First-principles data

InGaZnO$_4$ in a low-density amorphous state at 5.53 g/cm³, O atom (of a hydroxyl; neighbours In at 2.09 Å (which has 5 O), In at 2.14 Å (6 O), In at 2.52 Å (7 O); H at 0.996 Å; 1.0 Å from the defect) at interstitial H (charge +1; as a hydroxyl; nearest metals Zn at 2.5 Å, In at 2.6 Å, In at 2.6 Å, In at 2.7 Å and Ga at 2.9 Å) / DFT (r2SCAN) (remark: not checked against measurements; a learned potential made the glass; without the cell's charged background, about 0.2 eV higher per unit of positive charge; with the core hole its sign may differ) / initial-state O 1s binding-energy shift (relative to its element's mean in the defect-free film) 0.56 eV / initial-state O 1s binding-energy shift (relative to the same atom without the defect) 1.21 eV